La at an Nb site in a-NbN (site average) was studied in PBEsol on r2SCAN geometries (remark: not checked against measurements; a learned potential made the glass; some hops differ from the host atom's; sites were chosen for an easy hop of the host's atom), where its binding energy to a neighbouring Nb vacancy (positive if they attract) equals 1.09 eV.